First-principles data

Task: estimate the transition-state theory on rev-vdW-DF2//r2SCAN+rVV10 result for MoCl5 adsorbed on a full inhibitor layer of benzenethiol (bound by PhSH → C6H5* + S* + ½ H2; 2.0 per nm²) on bare (110) face of molybdenum (1.54 nm² cell) (remark: not checked against measurements; with estimated vibrations).
Answer: E_a(molecular desorption, 400 °C) in the Arrhenius rate law 2.00 eV, log10 of the rate coefficient for molecular desorption in s⁻¹ at 250 °C -1.3, log10 of the rate coefficient for molecular desorption in s⁻¹ at 400 °C 3.1 and log10 of the rate coefficient for molecular desorption in s⁻¹ at 550 °C 5.8

Q: What does transition-state theory on rev-vdW-DF2//r2SCAN+rVV10 give for bis(ethylcyclopentadienyl)ruthenium adsorbed on a full inhibitor layer of methanesulfonic acid (bound by MeSO3H + OH* → CH3SO3* + H2O; 3.4 per nm²), less one molecule per cell, on amorphous SiO2 with 4.1 OH/nm² (1.45 nm² cell) (remark: not checked against measurements; one patch of a glass that a learned potential made; the slab has a lower form; with estimated vibrations)?
A: The E_a(molecular desorption, 250 °C) in the Arrhenius rate law is 0.68 eV, the log10 of the rate coefficient for molecular desorption in s⁻¹ at 150 °C is 10.2, the log10 of the rate coefficient for molecular desorption in s⁻¹ at 250 °C is 11.7 and the log10 of the rate coefficient for molecular desorption in s⁻¹ at 350 °C is 12.8.

Task: estimate the transition-state theory on r2SCAN+rVV10 result for Hf(NO3)4 adsorbed on a full inhibitor layer of butanethiol (bound by BuSH → C4H9S* + ½ H2; 5.7 per nm²), less one molecule per cell, on bare (0001) face of ruthenium (1.57 nm² cell) (remark: not checked against measurements; the adsorbed precursor is ionized, so this holds only at about one per cell; with estimated vibrations).
Answer: E_a(molecular desorption, 250 °C) in the Arrhenius rate law 0.92 eV, log10 of the prefactor of molecular desorption in s⁻¹ at 250 °C 17.7, log10 of the rate coefficient for molecular desorption in s⁻¹ at 150 °C 6.6, log10 of the rate coefficient for molecular desorption in s⁻¹ at 250 °C 8.8 and log10 of the rate coefficient for molecular desorption in s⁻¹ at 350 °C 10.2

Q: What does transition-state theory on HSE06-D3(BJ)//r2SCAN+rVV10 give for butylamine adsorbed on amorphous Al2O3 with 7.2 OH/nm² (1.11 nm² cell) (remark: not checked against measurements; one patch of a glass that a learned potential made; the slab has a lower form)?
A: The E_a(molecular desorption, 250 °C) in the Arrhenius rate law is 1.54 eV, the log10 of the rate coefficient for molecular desorption in s⁻¹ at 150 °C is -0.1, the log10 of the rate coefficient for molecular desorption in s⁻¹ at 250 °C is 3.4, the log10 of the rate coefficient for molecular desorption in s⁻¹ at 350 °C is 5.8 and the log10 of the rate coefficient for molecular desorption in s⁻¹ at 450 °C is 7.5.